Computed values

formula & space group & system & theory & remark & result \\
\hline
amorphous phase of In-Ga-Zn-O with 2:3:1 cation stoichiometry & - & O atom (bonded to 2 In and 2 Zn at 1.90 to 2.23 Å), defect-free quenched configuration #6 & r²SCAN with semicore states & such values missed their lab check; a learned potential made the glass & ¹⁷O NMR quadrupolar coupling parameter C_Q -1.75 MHz \\
hydroxylated α-cristobalite SiO$_{2}$(101) (single silanols, 4.9 OH/nm²) & - & band of the bend of OH bonded to Si (mixed with the Si-O stretch of OH bonded to Si; motion of the slab's own bonds; the lower in wavenumber of 2 such; 4 modes per cell) at the reacting site after the step O-H* + HfCp2Cl2 → O-Hf(C5H5)2Cl* + HCl, A$_{cell}$ = 1.6 nm² & rev-vdW-DF2 & such values missed their lab check in r2SCAN+rVV10; the product may have lower forms & intensity-weighted average harmonic wavenumber 869 cm^-1 \\
amorphous In-Ga-Zn oxide (In:Ga:Zn = 5:1:3) & - & O atom (bonded to 4 In at 2.12 to 2.26 Å), defect-free, quenched sample 5 & LAK on r²SCAN geometries & such values missed their lab check; a learned potential made the glass & ¹⁷O NMR quadrupolar coupling parameter C_Q -1.40 MHz \\
F⁻(aq) cleavage of Si-O in Si(CF$_{3}$)(OH)$_{2}$-OSiH$_{3}$, a model cluster for a low-k film or a monolayer of silane & - & microsolvated by 3 extra waters, 1 mol/L etchant, associative route & LC-ωPBE-D3(BJ)/SMD//B3LYP-D4 & this method missed its lab check & overall free-energy barrier ΔG‡ (25 °C, largest climb from the reactants or any earlier minimum) 81.1 kJ mol⁻¹; common logarithm of the transition-state theory (TST) rate per bond per second in 1 molar etchant at 25 °C -1.4 \\
amorphous phase of In-Ga-Zn-O with 3:1:1 cation stoichiometry & - & In atom (neighbours O at 2.06, 2.07, 2.29, 2.40 and 2.49 Å; H at 1.83 Å; nearest metal Ga at 2.99 Å; 1.83 Å from the defect) at interstitial H (charge -1; as H on metal; nearest metals In at 1.8 Å, In at 2.3 Å, In at 2.7 Å, In at 3.0 Å and Ga at 3.2 Å) & LAK on r²SCAN geometries & such values missed their lab check, which had only other elements; a learned potential made the glass; usually not the lowest form at this charge & indium-115 quadrupolar coupling C_Q 341 MHz; η (EFG) 0.81 \\
ordered Hf$_{0.5}$Zr$_{0.5}$O$_{2}$ & No. 7 & Si replacing Hf (Si$_{\mathrm{Hf}}$), spin-polarized, total moment 0 μB at charge state 0 and 1 μB at charge state -1, not the lowest-energy structure but a metastable one at charge state 0 & DFT-HSE06 & such energies were too low in their lab check & optical ionization energy (vertical) for electron detrapping from charge -1 2.88 eV \\
Ta$_{5}$N$_{6}$ & No. 193 & Na replacing Ta (Na$_{\mathrm{Ta}}$), lowest-energy inequivalent site & PBEsol on r²SCAN geometries & not checked against measurements & solution energy of Na relative to bulk Na and bulk Ta 0.67 eV \\
GeF$_{3}$-NH$_{2}$ + H2O reaction (aq, Ge–N cleavage, cluster model of oxidized Ge nitride surface) & - & associative route in pure H₂O, 3 explicit waters in addition to the reactants & ωB97M-V/SMD//B3LYP-D4 & this method missed its lab check & electronic energy ΔE of the prereaction complex referenced to the free reactants -17.8 kJ mol⁻¹; electronic energy of the first intermediate (adduct) relative to the separated reactants -67.2 kJ mol⁻¹; electronic energy of TS2 (H transfer) relative to the separated reactants -59.5 kJ mol⁻¹; relative electronic energy of the second intermediate (adduct, separated reactants set to zero) -80.5 kJ mol⁻¹; ΔE‡ of TS3 for 2 H transfers, measured from the separated reactants -71.3 kJ mol⁻¹; electronic energy ΔE of the third reaction intermediate (adduct) measured from the separated reactants -111.4 kJ mol⁻¹ \\
Al$_{3}$Sc & No. 221 & Cu3Au-type (L1_2), tensile loading in the [211] direction, zero transverse and shear stresses & DFT-r2SCAN & - & length of the most stretched Al–Sc bond at 12.5% tensile strain 3.153 Å; length of the most stretched Al–Sc bond at 15% tensile strain 3.207 Å \\
4H-SiC & No. 186 & P–P complex (P$_{\mathrm{Si}}$–P$_{\mathrm{C}}$), hk configuration, C(h) and Si(k) sites, total magnetic moment 1 μ_B for q = +1 and 0 μ_B for q = 0 & DFT-HSE06 & one charge is never the lowest (negative U) & donor level (+/0) above E$_{v}$ 2.46 eV; donor level (+/0) below E$_{c}$ 0.68 eV \\
a single Mo adatom at an A step (with a square microfacet) of Au(111) & - & - & transition-state theory on r²SCAN+rVV10 & this method missed its lab check on barriers; the adatom is metastable, as it's lower once it enters or rearranges the surface; the prefactor is assumed, and may be tenfold off; only a scale, as the barrier is under 3 kT & k$_{ex}$,down per path (T = 25 °C) 4.7e+11 s⁻¹; k$_{ex}$,down per path (T = 100 °C) 5.8e+11 s⁻¹; k$_{ex}$,down per path (T = 250 °C) 7.3e+11 s⁻¹; k$_{ex}$,down per path (T = 400 °C) 8.4e+11 s⁻¹ \\
2×1-reconstructed Si(100) surface with each dimer atom capped by a single hydrogen atom & - & reaction Si-H* + Zr(MeCp)2Me(OMe) → Si-Zr(MeCp)2(OMe)* + CH4 (ligand exchange on a hydrogen-ended surface), lateral cell size 1.18 nm² & HSE06-D3(BJ)//r²SCAN+rVV10 with a ωB97M-V cluster correction & not checked against measurements & reactant adsorption energy (negative if bound) -0.79 eV; energy of the separated products relative to the separated reactants -0.94 eV; ΔE$_{rxn}$ from separated reactants to products still adsorbed on the surface -1.09 eV; energy of desorption of the volatile reaction product 0.15 eV \\
bare Ni(111) substrate & - & ordered monolayer of the thiol C18H38S (R-SH → RS* + ½ H2, R = octadecyl), packing density 3.85 molecules/nm², 1 per supercell & BEEF-vdW on rev-vdW-DF2 geometries & not checked against measurements; uncertain by about 0.2 μB & adsorbate-induced shift in the spin moment of the FM slab -0.4 μB per molecule \\
Sn/Mg(0001) (single adatom) & - & - & r²SCAN+rVV10 & this method missed its lab check on metal adatoms & adatom binding energy relative to the free atom (negative = bound) -2.952 eV \\
Ir & No. 225 & vacancy-trapped argon, Ar atmosphere, P = 1 bar, vacancy fraction at its equilibrium value, no compounds assumed to form & r²SCAN+rVV10 on rescaled r²SCAN geometries & not checked against measurements & log10 of the equilibrium concentration of dissolved Ar in atoms per host atom at 100 °C -121.1; log10 of the equilibrium concentration of dissolved Ar in atoms per host atom at 400 °C -70.0; log10 of the equilibrium concentration of dissolved Ar in atoms per host atom at 800 °C -46.3 \\
polar orthorhombic (Pca21) Hf$_{0.5}$Zr$_{0.5}$O$_{2}$ with Zn on 3.12% of the cation sites and compensating vacancies on 1.56% of the O sites & - & Zr$_{16}$Hf$_{15}$ZnO$_{63}$ SQS (one configuration), (111) film strained biaxially by +2%, collective polarization reversal with role reversal of polar and spacer layers & DFT-PBEsol & the same calculation in r2SCAN+rVV10 missed its lab check; another path to the same state is lower; real films switch at far lower fields & forward intrinsic coercive field (maximum-slope estimate from the switching path) 12.8 MV/cm; theoretical intrinsic coercivity from the steepest slope of the polarization-reversal path, backward 11.5 MV/cm \\
the reaction Cu(dmap)2* → Cu(CH3N(CH3)CH2C(CH3)O)(dmap)* + H* on Al-terminated θ-CuAl2(001) precovered with 15.9 Al per nm² & - & 1.83 nm² cell, dmap: 1-dimethylamino-2-propoxide & optB88-vdW//rev-vdW-DF2 & the same calculation in rev-vdW-DF2 missed its lab check on clean surfaces' barriers; the clean surface was searched harder than the layer; it binds differently on the clean surface & E$_{TS}$(covered) − E$_{TS}$(clean), both relative to the gas phase 0.48 eV \\
adsorbate-free Mo(110) & - & surface Mo atom (bonded to H and 10 Mo, and to Si of the adsorbate; level with the adsorbate-free surface's top heavy atom; one of 2 alike) beside reacted SiH2(NHtBu)2 (split into C8H21N2Si (on Mo) and H (on Mo)), surface coverage 0.65 nm⁻² & r²SCAN+rVV10 & other products may be lower & length of the Mo–H bond 1.83 Å; smallest bonded Mo–Mo distance 2.65 Å; max. Mo-Mo bond distance 3.22 Å; surface–adsorbate Mo–Si bond length 2.51 Å \\
ordered In$_{0.25}$Al$_{0.75}$As & No. 215 & K replacing In (K$_{\mathrm{In}}$), ordered phase of the alloy & DFT-r2SCAN & this charge state isn't settled & shortest K–As bond length, q = +1 2.93 Å; K off-site displacement, q = +1 0.71 Å \\
a-InZnO (In:Zn = 5:1) & - & In atom (bonded to 6 O; 3.83 Å from the defect) at an O vacancy (charge +2; the missing O was bonded to 2 In and 2 Zn; nearest metals Zn at 2.3 Å, In at 2.4 Å, In at 2.4 Å, Zn at 2.7 Å and In at 3.8 Å) & LAK on r²SCAN geometries & such values missed their lab check, which had only other elements; a learned potential made the glass & indium-115 quadrupolar coupling C_Q 182 MHz \\
HfSiO$_{4}$ with an amorphous structure & - & reaction Si-O + H2S → Si-SH + H-O of one molecule with one Si-O bond, search over bonds of this kind, lowest result & r²SCAN+rVV10 & barely checked against measurements; a learned potential made the glass; probably about 0.2 eV too low, to judge by coupled cluster on molecules; the search is unsure in glasses with a metal; the molecule may have easier ways to react; the attacked bond doesn't fully break; a higher saddle may lie on the way & E$_{TS}$ (vs. free gas + empty glass) 0.08 eV \\
aqueous conversion of [Cd(C3H2O4)2(H2O)3]²⁻ (octahedral, singlet, ligand bound by 3 carboxyl O) to [Cd(C3H2O4)2(H2O)]²⁻ (square pyramidal, singlet, ligand bound by 4 carboxyl O) & - & balanced by liquid water; ligand, in any protonation state: malonate & ωB97M-V/SMD//B3LYP-D4 with no outer waters & not checked against measurements & standard free energy change ΔG° at 25 °C 1.2 kJ mol⁻¹ \\
m-ZrO$_{2}$ & - & Si–Nb complex (Si$_{\mathrm{Zr}}$–Nb$_{\mathrm{Zr}}$), charge 0, spin 1/2, about C1 symmetry, nucleus: O with 1 Si at 1.68 Å, 2 Zr at 2.36 to 2.82 Å and 1 Nb at 2.51 Å, 2.51 Å from the atom with the most spin & PBEsol on HSE06 geometries & - & isotropic part of the ¹⁷O hyperfine tensor -2.43 MHz; anisotropic part b of the ¹⁷O hyperfine interaction (A∥ = a$_{iso}$ + 2b) -1.64 MHz; ¹⁷O C$_{Q}$ -4.83 MHz; net unpaired spin inside the atomic Voronoi polyhedron 0.015 electrons \\
ordered In$_{0.5}$Al$_{0.5}$P & No. 115 & Ta replacing Al (Ta$_{\mathrm{Al}}$) & DD-RSH-CAM & - & free-to-bound emission linewidth at 300 K (electron capture in charge state +1) 0.21 eV \\
C-type Sc$_{2}$O$_{3}$ & - & C replacing O (C$_{\mathrm{O}}$) & DFT-HSE06 & an unsure finite-size correction; the host's gap may be too narrow & transition level (6+/4+) above E$_{v}$ 1.81 eV; transition level (6+/4+) below E$_{c}$ 3.90 eV \\
the gas-phase protolysis SiH(CH3)3 + H2 → SiH2(CH3)2 + CH4 & - & - & ωB97M-V//ωB97X-D3(BJ) & - & Eckart tunneling coefficient of the highest-lying transition state at 100 °C 9.5; Eckart tunneling coefficient of the highest-lying transition state at 200 °C 3.1; Eckart tunneling coefficient of the highest-lying transition state at 300 °C 2; Eckart tunneling coefficient of the highest-lying transition state at 400 °C 1.6 \\
Ga vacancy near the pseudomorphic Al$_{0.5}$Ga$_{0.5}$N/GaN(0001) interface & - & 3.6 Å into GaN from interface 1, Ga-face GaN (0001) / Al$_{0.5}$Ga$_{0.5}$N, 4-fold N coordination & DFT-HSE06 & one site in one model & total spin magnetization in charge state 0 3 μB; shortest N-N distance across the vacancy in charge state 0 3.44 Å; Hirshfeld spin population of the most spin-polarized atom, N, charge state 0 0.72 μB \\
amorphous In-Ga-Zn oxide (In:Ga:Zn = 2:1:1) & - & In atom (bonded to 6 O at 2.16 to 2.36 Å), defect-free, quenched sample 8 & r²SCAN with semicore states & such values missed their lab check, which had only other elements; a learned potential made the glass & indium-115 quadrupolar coupling C_Q -193 MHz \\
amorphous In-Ga-Zn oxide (In:Ga:Zn = 1:3:2) & - & O atom (bonded to 1 Ga and 2 Zn; 2.84 Å from the defect) at interstitial H (charge -1; as H on metal; nearest metals Zn at 1.8 Å, In at 2.0 Å, Zn at 2.0 Å, Ga at 3.1 Å and Zn at 3.6 Å) & DFT-r2SCAN & such values missed their lab check; a learned potential made the glass; usually not the lowest form at this charge; includes a lasting rearrangement of the glass & ¹⁷O NMR quadrupolar coupling parameter C_Q 4.73 MHz; η (EFG) 0.37 \\
fluorinated alpha-Al$_{2}$O$_{3}$(0001), 15.3 F/nm² & - & reaction Al* + F* + CH3SH(g) → Al(SCH3)* + HF(g) at a top Al atom (originally bonded to 3 O and 3 F), A = 1.37 nm² per surface cell & ωB97M-V//r²SCAN+rVV10 & not checked against measurements & reaction energy of the ligand's uptake 1.58 eV \\
a Ge vacancy near the interface of pseudomorphic Si on Si0.75Ge0.25(001) & - & 7.5 Å into the Si0.75Ge0.25 from interface 1, at a site bonded to 2 Ge + 2 Si & DFT-HSE06 & one site in one model; includes a wider rearrangement of the stack; this method missed its lab check & U_eff = E(q+1) + E(q−1) − 2E(q) at q = +1 0.17 eV; U_eff = E(q+1) + E(q−1) − 2E(q) at q = 0 0.40 eV \\
amorphous In-Ga-Zn oxide (In:Ga:Zn = 4:1:1) & - & O atom (bonded to 2 In and 1 Ga; 2.85 Å from the defect) at interstitial H (charge -1; as H on metal; nearest metals Zn at 1.7 Å, In at 1.8 Å, Ga at 2.8 Å, In at 3.3 Å and In at 3.4 Å) & LAK on r²SCAN geometries & such values missed their lab check; a learned potential made the glass; usually not the lowest form at this charge & ¹⁷O NMR quadrupolar coupling parameter C_Q 4.67 MHz \\